First-principles data

1. Cu2AlInO4 in R-3m: r²SCAN+D3(BJ)-ATM (remark: doubtful) hole effective mass (harmonic mean over directions) 2.914 m₀